| Formula | Case | Functional | Remark | Si 2p XPS chemical shift vs. Si on the Al site (q = +1) [eV] |
|---|---|---|---|---|
| α-aluminum oxide | Si_Al–La_Al center, charge +1, atom: Si with 6 O at 1.81 to 1.84 Å, part of the defect | PBEsol ΔSCF on r²SCAN geometries | such values missed their lab check; the frozen core may make Si's shifts 10 to 20% too large | -0.25 |